Computed values

1. LaMoO3 (Pnma), temperature: 300: Boltzmann equation in r2SCAN+U (remark: without scattering by spins) κ_l,avg at room temperature from r²SCAN+U 5.23 W/m-K, smallest principal value of the lattice thermal conductivity tensor at room temperature from the Boltzmann transport equation with r²SCAN+U 5.02 W/m-K, r2SCAN+U Boltzmann-transport phonon thermal conductivity anisotropy factor (highest/lowest direction) at room temperature 1.07